Computed values

1. α-cristobalite SiO2(101) with 4.9 single silanols per nm², band of the symmetric N-C stretch of CH3 bonded to N (mixed with the rock of CH3 bonded to N; 2 modes per cell) at the reacting site before the step O-Hf(C5H5)(NMe2)2* → O-HfH(C5H5)(NMe2)* + MeN=CH2 (earlier: HfCp(NMe2)3 binds at O-H and loses NMe2 as HNMe2), 1.6 nm² cell: rev-vdW-DF2 (remark: such values missed their lab check in r2SCAN+rVV10) intensity-weighted mean harmonic frequency 921 cm⁻¹
2. β-phase Si3N4 (0001) surface with areal densities of 6.0 NH2/nm² and 6.0 NH/nm², band of the Si-N stretch of NH2 bonded to Si (mixed with the motion of the slab's own bonds; one mode per cell) at the reacting site before the step N-MoF5* + N2H4 → N-MoF4(NHNH2)* + HF (earlier: MoF6 binds at N-H and loses F as HF; one surface proton had also moved), 1.5 nm² cell: r2SCAN+rVV10 (remark: such values missed their lab check in r2SCAN+rVV10; less sure, as it couples to atoms that were held) harmonic frequency 873 cm⁻¹, harmonic band position after H → D exchange 827 cm⁻¹
3. c-Si, N–Ge defect pair (N_i–Ge_Si), charge 0, Cs symmetry, local vibrational mode: the 2nd highest of 3 found about its light atoms: r2SCAN meta-GGA (remark: further local modes may be missing) harmonic vibrational frequency 778 cm⁻¹, harmonic vibrational frequency (64-site supercell, single k-point) 763 cm⁻¹, harmonic wavenumber after ¹⁴N → ¹⁵N isotopic substitution at the defect N atom 759 cm⁻¹
4. 2×1-reconstructed (100) face of germanium with one hydrogen atom chemisorbed on every dimer atom, band of the Mo-Cl stretch of Cl bonded to Mo (mixed with the skeletal bend at Mo bonded to Cl, Ge and two O; one mode per cell) at the reacting site after the step Ge-H* + MoO2Cl2 → Ge-MoO2Cl* + HCl, 1.3 nm² cell: DFT (PBEsol) (remark: the product may have lower forms) harmonic frequency 427 cm⁻¹
5. monoclinic HfO2 (#14), Ca–C defect pair (CaHf–CO), charge -1, at a 3-fold site of O, C1 symmetry, local vibrational mode: the only one: r2SCAN meta-GGA (remark: its lab check passed, but had no case like this) harmonic vibrational frequency 881 cm⁻¹, harmonic LVM frequency (defect carbon as ¹³C instead of ¹²C) 856 cm⁻¹, harmonic vibrational frequency with ¹⁸O substituted for ¹⁶O at an O site 1.48 Å from the defect C atom 872 cm⁻¹